Calculated properties

Calculations on a neutral Si vacancy in WMn2Si in P4/mmm (32-atom cell, from the pure elements) with r²SCAN+rVV10 yield a defect formation enthalpy ΔH$_f$ of 4.15 eV. With r²SCAN+D3(BJ)+SOC, we obtain for a neutral Rh-on-Mg antisite (next to 3 Cu) in Ba4Mg2RhCu in P-6m2 (32-atom cell, from the pure elements) (remark: doubtful: it includes the strain energy of another functional's geometry) a defect formation enthalpy ΔH$_f$ of -0.72 eV. With optB88-vdW, we obtain for the neutral Se vacancy (site 4 of 4) in Mo$_2$WNbSe$_8$ in Imm2 (supercell size: 24 atoms, reference: pure elements) (remark: doubtful: it includes the strain energy of another functional's geometry) a defect formation enthalpy ΔH$_f$ of 2.57 eV. Calculations on the neutral Zr vacancy in AlTiZrSc in P4/nmm (supercell size: 32 atoms, reference: pure elements) with OFR2 (remark: doubtful: it includes the strain energy of another functional's geometry) yield a defect formation enthalpy ΔH$_f$ of 2.70 eV.